Calculated properties

amorphous tin germanium tungsten oxide (Sn0.54Ge0.26W0.2O2.2) by r2SCAN with HSE06's shift (remark: a learned potential made the glass) -> calculated optical band gap Eg from the Tauc plot 3.50 eV, n (λ = 633 nm) 1.942
amorphous As5S70Se25 by r2SCAN with HSE06's shift (remark: a learned potential made the glass; this method failed a lab check: Tauc gap, between like materials) -> calculated optical band gap Eg from the Tauc plot 2.02 eV
amorphous GeTe2S by r2SCAN with HSE06's shift (remark: a learned potential made the glass; this method failed a lab check: Tauc gap, between like materials) -> calculated optical band gap Eg from the Tauc plot 0.787 eV
amorphous Te-Ge-Se-Ga (20 at.% Ge, 16 at.% Se and 8 at.% Ga, balance Te) by r2SCAN with HSE06's shift (remark: a learned potential made the glass; this method failed a lab check: Tauc gap, between like materials) -> calculated optical band gap Eg from the Tauc plot 0.668 eV
amorphous Si60Al40 oxynitride with 38% N by r2SCAN with HSE06's shift (remark: a learned potential made the glass) -> calculated optical band gap Eg from the Tauc plot 5.50 eV, n (λ = 633 nm) 1.764
amorphous Si78Mg22 oxynitride with 35% N by r2SCAN with HSE06's shift (remark: a learned potential made the glass) -> calculated optical band gap Eg from the Tauc plot 5.34 eV, n (λ = 633 nm) 1.717
amorphous Se-Ga-Ge (28 at.% Ga and 27 at.% Ge, balance Se) by r2SCAN with HSE06's shift (remark: a learned potential made the glass; this method failed a lab check: Tauc gap, between like materials) -> calculated optical band gap Eg from the Tauc plot 1.01 eV
amorphous Te-Ge-As-S (30 at.% Ge, 20 at.% As and 13 at.% S, balance Te) by r2SCAN with HSE06's shift (remark: a learned potential made the glass; this method failed a lab check: Tauc gap, between like materials) -> calculated optical band gap Eg from the Tauc plot 0.599 eV
amorphous Ge-doped SiO2 (8 cation % Ge) by r2SCAN with HSE06's shift (remark: a learned potential made the glass) -> calculated optical band gap Eg from the Tauc plot 6.69 eV, n (λ = 633 nm) 1.478
amorphous silicon lanthanum titanium oxide (Si0.5La0.4Ti0.1O1.8) by r2SCAN with HSE06's shift (remark: a learned potential made the glass) -> calculated optical band gap Eg from the Tauc plot 4.55 eV, n (λ = 633 nm) 1.809
amorphous gallium germanium tungsten oxide (Ga0.52Ge0.28W0.2O1.94) by r2SCAN with HSE06's shift (remark: a learned potential made the glass) -> calculated optical band gap Eg from the Tauc plot 4.27 eV, n (λ = 633 nm) 1.796
amorphous Zr-Ti-O (cation ratio Zr:Ti = 51:49) by r2SCAN with HSE06's shift (remark: a learned potential made the glass) -> calculated optical band gap Eg from the Tauc plot 4.21 eV, n (λ = 633 nm) 2.292